Calculated properties

Task: estimate the DFT-HSE06 result for Sr5Nb3VO15 (space group P3m1) (remark: doubtful: the cell and its end members may not have kept one structure).
Answer: mixing energy relative to Sr5Nb4O15 and Sr5V4O15 in the P-3m1 structure -9.93 meV per atom